{"compound": "amorphous mixed oxide of indium, gallium and zinc in the atomic proportions 1:3:6", "system": "Ga atom (neighbours O at 1.83, 1.88 and 1.94 Å; H at 1.57 Å; nearest metal Zn at 3.04 Å; 1.57 Å from the defect) at an O vacancy with one H 4.2 Å away (charge -1; as H on metal; the missing O was bonded to 1 Ga and 3 Zn; the metals nearest to the vacant site are Zn at 1.4 Å, Zn at 1.4 Å, Zn at 1.6 Å, Zn at 3.4 Å and Zn at 3.4 Å)", "method": "LAK on r2SCAN geometries", "remark": "such values missed their lab check; a learned potential made the glass; metals trap two of the electrons, and in HSE06 such forms are almost never as stable as charge +1", "C_Q(⁷¹Ga) [MHz]": 23.7, "electric field gradient asymmetry parameter": 0.64}
{"compound": "Ga-Zn-O in the amorphous phase (Ga:Zn at. ratio 1:1)", "system": "Ga atom (bonded to 4 O at 1.83 to 1.88 Å) (the lower in coupling of 2 such), sample 3, generated by quenching, no defect introduced", "method": "LAK on r2SCAN geometries", "remark": "such values missed their lab check; a learned potential made the glass", "C_Q(⁷¹Ga) [MHz]": 10.4}
{"compound": "amorphous Ga-Zn oxide (Ga:Zn = 5:1)", "system": "Ga atom (bonded to 3 O; to 4 O without the defect; 1.77 Å from the defect) at an O vacancy (charge 0; the missing O was bonded to 3 Ga; nearest metals Ga at 1.5 Å, Ga at 1.8 Å, Ga at 2.4 Å, Zn at 3.2 Å and Ga at 3.5 Å)", "method": "HSE06 on r2SCAN geometries", "remark": "such values missed their lab check; a learned potential made the glass", "C_Q(⁷¹Ga) [MHz]": 16.7}
{"compound": "In-Ga-O in the amorphous phase (In:Ga at. ratio 1:2)", "system": "Ga atom (bonded to 5 O; 3.69 Å from the defect) at an O vacancy (charge 0; the missing O was bonded to 2 In and 1 Ga; nearest metals Ga at 1.6 Å, In at 1.7 Å, In at 2.7 Å, In at 2.9 Å and Ga at 3.4 Å)", "method": "LAK on r2SCAN geometries", "remark": "such values missed their lab check; a learned potential made the glass; the sign means little, as η is near 1", "C_Q(⁷¹Ga) [MHz]": 23.3}
{"compound": "amorphous In-Ga-Zn oxide (In:Ga:Zn = 1:4:1)", "system": "Ga atom (bonded to 4 O; 3.40 Å from the defect) at an O vacancy holding one H (charge -1; as H on metal; the missing O was bonded to 1 In, 1 Ga and 2 Zn; nearest metals Zn at 1.9 Å, Zn at 2.0 Å, Ga at 2.2 Å, In at 2.2 Å and Ga at 3.4 Å)", "method": "HSE06 on r2SCAN geometries", "remark": "such values missed their lab check; a learned potential made the glass; metals trap two of the electrons, and in HSE06 such forms are almost never as stable as charge +1; includes a lasting rearrangement of the glass; the sign means little, as η is near 1", "C_Q(⁷¹Ga) [MHz]": -8.3}
{"compound": "amorphous Ga-Zn oxide (Ga:Zn = 2:1)", "system": "Ga atom (bonded to 4 O; 3.68 Å from the defect) at an O vacancy (charge +2; the missing O was bonded to 3 Ga; nearest metals Ga at 2.5 Å, Ga at 3.3 Å, Zn at 3.3 Å, Zn at 3.4 Å and Ga at 3.5 Å)", "method": "HSE06 on r2SCAN geometries", "remark": "such values missed their lab check; a learned potential made the glass; includes a lasting rearrangement of the glass; the sign means little, as η is near 1", "C_Q(⁷¹Ga) [MHz]": 20.1}
{"compound": "In-Ga-O in the amorphous phase (In:Ga at. ratio 1:5)", "system": "Ga atom (neighbours O at 1.94, 1.94, 1.97, 2.00 and 2.26 Å; H at 1.65 Å; nearest metal Ga at 2.89 Å; 1.65 Å from the defect) at interstitial H (charge -1; as H on metal; nearest metals Ga at 1.6 Å, Ga at 1.7 Å, Ga at 2.7 Å, Ga at 3.1 Å and Ga at 3.1 Å)", "method": "r²SCAN", "remark": "such values missed their lab check; a learned potential made the glass; usually not the lowest form at this charge; the sign means little, as η is near 1", "C_Q(⁷¹Ga) [MHz]": 10.0, "electric field gradient asymmetry parameter": 0.89}
{"compound": "amorphous mixed oxide of indium, gallium and zinc in the atomic proportions 1:2:1", "system": "Ga atom (bonded to 4 O at 1.81 to 1.90 Å), sample 8, generated by quenching, no defect introduced", "method": "r2SCAN with semicore states", "remark": "such values missed their lab check; a learned potential made the glass", "C_Q(⁷¹Ga) [MHz]": -22.4}
{"compound": "amorphous Ga2O3", "system": "Ga atom (neighbours O at 1.82, 1.83, 1.98, 2.01 and 2.22 Å; nearest metal Ga at 2.82 Å; 2.66 Å from the defect) at an O vacancy (charge +2; the missing O was bonded to 3 Ga; nearest metals Ga at 2.4 Å, Ga at 2.7 Å, Ga at 2.8 Å, Ga at 3.0 Å and Ga at 3.0 Å)", "method": "LAK on r2SCAN geometries", "remark": "such values missed their lab check; a learned potential made the glass", "C_Q(⁷¹Ga) [MHz]": -34.8, "electric field gradient asymmetry parameter": 0.63}
{"compound": "In-Ga-O in the amorphous phase (In:Ga at. ratio 2:1)", "system": "Ga atom (bonded to 4 O; 3.48 Å from the defect) at an O vacancy holding one H (charge -1; as H on metal; the missing O was bonded to 3 In and 1 Ga; nearest metals In at 1.9 Å, Ga at 2.1 Å, In at 2.1 Å, In at 2.6 Å and In at 3.3 Å)", "method": "LAK on r2SCAN geometries", "remark": "such values missed their lab check; a learned potential made the glass; the structure isn't a minimum in HSE06; it may ionize in a larger cell; metals trap two of the electrons, and in HSE06 such forms are almost never as stable as charge +1", "C_Q(⁷¹Ga) [MHz]": 14.9}
{"compound": "amorphous InGaZnO4 of low density (4.75 g/cm³)", "system": "Ga atom (bonded to 4 O; to 5 O without the defect; 2.52 Å from the defect) at an O vacancy (charge +2; the missing O was bonded to 2 Ga and 2 Zn; nearest metals Ga at 1.7 Å, Zn at 2.1 Å, Ga at 2.5 Å, Zn at 2.7 Å and Ga at 3.1 Å)", "method": "HSE06 on r2SCAN geometries", "remark": "such values missed their lab check; a learned potential made the glass; includes a lasting rearrangement of the glass", "C_Q(⁷¹Ga) [MHz]": -8.7}
{"compound": "Ga-Zn-O in the amorphous phase (Ga:Zn at. ratio 1:2)", "system": "Ga atom (bonded to 4 O; 3.67 Å from the defect) at an O vacancy holding one H (charge -1; as H on metal; the missing O was bonded to 3 Ga; nearest metals Ga at 1.5 Å, Ga at 1.9 Å, Ga at 2.0 Å, Zn at 2.5 Å and Zn at 3.4 Å)", "method": "LAK on r2SCAN geometries", "remark": "such values missed their lab check; a learned potential made the glass; it may ionize in a larger cell; metals trap two of the electrons, and in HSE06 such forms are almost never as stable as charge +1; the sign means little, as η is near 1", "C_Q(⁷¹Ga) [MHz]": -8.1}
{"compound": "amorphous In-Ga-Zn oxide (In:Ga:Zn = 2:3:1)", "system": "Ga atom (bonded to 4 O; 3.87 Å from the defect) at interstitial H (charge -1; as H on metal; nearest metals In at 1.8 Å, Zn at 1.9 Å, Ga at 2.3 Å, In at 2.6 Å and In at 3.5 Å)", "method": "HSE06 on r2SCAN geometries", "remark": "such values missed their lab check; a learned potential made the glass; usually not the lowest form at this charge; includes a lasting rearrangement of the glass", "C_Q(⁷¹Ga) [MHz]": 17.0}
{"compound": "In-Ga-O in the amorphous phase (In:Ga at. ratio 1:1)", "system": "Ga atom (bonded to 4 O; 3.48 Å from the defect) at interstitial H (charge -1; as H on metal; nearest metals In at 1.8 Å, In at 2.0 Å, Ga at 3.1 Å, Ga at 3.5 Å and Ga at 3.7 Å)", "method": "r²SCAN", "remark": "such values missed their lab check; a learned potential made the glass; usually not the lowest form at this charge", "C_Q(⁷¹Ga) [MHz]": 22.2, "electric field gradient asymmetry parameter": 0.58}
{"compound": "amorphous mixed oxide of indium, gallium and zinc in the atomic proportions 3:1:1", "system": "Ga atom (bonded to 4 O at 1.82 to 1.93 Å), sample 7, generated by quenching, no defect introduced", "method": "r2SCAN with semicore states", "remark": "such values missed their lab check; a learned potential made the glass", "C_Q(⁷¹Ga) [MHz]": -17.3}
{"compound": "amorphous mixed oxide of indium, gallium and zinc in the atomic proportions 3:2:1", "system": "Ga atom (bonded to 4 O at 1.82 to 1.87 Å) (the lower in coupling of 2 such), sample 4, generated by quenching, no defect introduced", "method": "LAK on r2SCAN geometries", "remark": "such values missed their lab check; a learned potential made the glass", "C_Q(⁷¹Ga) [MHz]": -10.8}
{"compound": "amorphous In-Ga-Zn oxide (In:Ga:Zn = 4:1:1)", "system": "Ga atom (bonded to 4 O at 1.80 to 1.88 Å), defect-free, quenched sample 5", "method": "LAK on r2SCAN geometries", "remark": "such values missed their lab check; a learned potential made the glass", "C_Q(⁷¹Ga) [MHz]": -18.0}
{"compound": "amorphous mixed oxide of indium, gallium and zinc in the atomic proportions 1:1:4", "system": "Ga atom (bonded to 4 O at 1.84 to 1.92 Å), sample 5, generated by quenching, no defect introduced", "method": "LAK on r2SCAN geometries", "remark": "such values missed their lab check; a learned potential made the glass", "C_Q(⁷¹Ga) [MHz]": -14.5}
{"compound": "amorphous mixed oxide of indium, gallium and zinc in the atomic proportions 2:1:3", "system": "Ga atom (bonded to 4 O; 3.62 Å from the defect) at interstitial H (charge +1; as a hydroxyl; nearest metals In at 2.5 Å, In at 2.7 Å, In at 2.8 Å, Zn at 2.9 Å and Zn at 3.1 Å)", "method": "LAK on r2SCAN geometries", "remark": "such values missed their lab check; a learned potential made the glass", "C_Q(⁷¹Ga) [MHz]": 12.4}